Q: What does PBE0-D3(BJ)//ωB97X-D3(BJ) give for the gas-phase dissociative ionization e⁻ + IrCp(chd) → IrCp + chd⁺ + 2 e⁻ (chd: 1,3-cyclohexadiene) (remark: not checked against measurements)?
A: The reaction threshold energy from thermochemistry at 0 K is 12.71 eV.

Task: estimate the PBE0-D3(BJ)//ωB97X-D3(BJ) result for the dissociative attachment of a free electron to SO2(OH) (gas phase, products SO(OH)⁻ and O) (remark: not checked against measurements).
Answer: reaction threshold energy from thermochemistry at 0 K 2.90 eV

Task: estimate the r2SCAN-D4//ωB97X-D3(BJ) result for the gas-phase dissociative electron attachment e⁻ + BCl(OMe) → BCl + OCH3⁻ (remark: not checked against measurements).
Answer: reaction threshold energy from thermochemistry at 0 K 2.93 eV

Q: What does B2GP-PLYP-D3(BJ)//ωB97X-D3(BJ) give for the gas-phase dissociative ionization e⁻ + Al(NH2) → Al⁺ + NH2 + 2 e⁻ (remark: not checked against measurements)?
A: The reaction threshold energy from thermochemistry at 0 K is 10.21 eV.

Task: estimate the PBE0-D3(BJ)//ωB97X-D3(BJ) result for the gas-phase dissociative ionization e⁻ + InMe(Me-amd) → InMe⁺ + Me-amd + 2 e⁻ (Me-amd: N,N'-dimethylacetamidinato) (remark: not checked against measurements).
Answer: reaction threshold energy from thermochemistry at 0 K 9.20 eV

Task: estimate the r2SCAN-D4//ωB97X-D3(BJ) result for the gas-phase dissociative ionization e⁻ + Si(allyl)Me3 → SiMe3 + allyl⁺ + 2 e⁻ (remark: not checked against measurements).
Answer: reaction threshold energy from thermochemistry at 0 K 11.19 eV

Task: estimate the B2GP-PLYP-D3(BJ)//ωB97X-D3(BJ) result for the dissociative attachment of a free electron to HNC (gas phase, products CN⁻ and H) (parent molecule: hydrogen isocyanide) (remark: not checked against measurements).
Answer: reaction threshold energy from thermochemistry at 0 K 0.86 eV

Q: What does B2GP-PLYP-D3(BJ)//ωB97X-D3(BJ) give for the gas-phase dissociative electron attachment e⁻ + TiI → Ti + I⁻ (remark: not checked against measurements; a ground state's spin is unsure)?
A: The reaction threshold energy from thermochemistry at 0 K is 0.01 eV.

Q: What does B2GP-PLYP-D3(BJ)//ωB97X-D3(BJ) give for the gas-phase dissociative electron attachment e⁻ + Cu(OMe)2 → Cu(OMe) + OCH3⁻ (remark: not checked against measurements; the double hybrid and the other functionals disagree)?
A: The reaction threshold energy from thermochemistry at 0 K is 0.33 eV.

Q: What does B2GP-PLYP-D3(BJ)//ωB97X-D3(BJ) give for the NH2⁺ + As + 2e⁻ fragmentation channel of gas-phase As(NH2) under electron ionization (remark: not checked against measurements; a ground state's spin is unsure)?
A: The reaction threshold energy from thermochemistry at 0 K is 13.66 eV.

Task: estimate the B2GP-PLYP-D3(BJ)//ωB97X-D3(BJ) result for the IrO(OH)2⁺ + O + 2e⁻ channel in electron ionization of gaseous IrO2(OH)2 (remark: not checked against measurements).
Answer: reaction threshold energy from thermochemistry at 0 K 12.31 eV

Task: estimate the B2GP-PLYP-D3(BJ)//ωB97X-D3(BJ) result for the gas-phase dissociative electron attachment e⁻ + Ru(CO)4(NCMe) → Ru(CO)3(NCMe)⁻ + CO (NCMe: acetonitrile) (remark: not checked against measurements).
Answer: reaction threshold energy from thermochemistry at 0 K 0.32 eV

Task: estimate the B2GP-PLYP-D3(BJ)//ωB97X-D3(BJ) result for the GeBr3⁺ + Cl + 2e⁻ channel in electron ionization of gaseous GeClBr3 (remark: not checked against measurements).
Answer: reaction threshold energy from thermochemistry at 0 K 11.68 eV

Task: estimate the r2SCAN-D4//ωB97X-D3(BJ) result for the gas-phase dissociative electron attachment e⁻ + AlCl2(SMe) → AlCl2 + SMe⁻ (remark: not checked against measurements).
Answer: reaction threshold energy from thermochemistry at 0 K 1.92 eV

Task: estimate the r2SCAN-D4//ωB97X-D3(BJ) result for the gas-phase dissociative ionization e⁻ + iPr → CH3CH + CH3⁺ + 2 e⁻ (parent molecule: isopropyl radical) (remark: not checked against measurements; a ground state's spin is unsure).
Answer: reaction threshold energy from thermochemistry at 0 K 14.08 eV

Q: What does B2GP-PLYP-D3(BJ)//ωB97X-D3(BJ) give for the gas-phase ion-pair formation e⁻ + InMe(O2CH) → In(O2CH)⁺ + CH3⁻ + e⁻ (remark: not checked against measurements)?
A: The reaction threshold energy from thermochemistry at 0 K is 9.81 eV.